Computed values

Within PBEsol, Sn2AsP (space group P4/mmm) is found to have an energy of mixing from SnP and SnAs in the Fm-3m structure of 14.56 meV/atom.